the rutile O₂Rh(001) surface (t_film = 7.8 Å) was studied in SevenNet-l3i5 (machine-learned potential), where its surface formation energy equals 1.61 J m⁻².
AgInS₂ (space group P3m1) was studied in PBEsol, where its density of states N(E) averaged over approximately E_F ± 0.4 eV equals 0.168 states/eV per atom.
CsCl-type AlCo was studied in PBEsol, where its density of states N(E) averaged over approximately E_F ± 0.4 eV equals 0.422 states/eV per atom.
Within PBEsol, the (11-20) surface of Al2PAs (space group P3m1) (11.9 Å film) (remark: doubtful: it includes the strain energy of another functional's geometry) is found to have a surface formation energy of 0.79 J m⁻².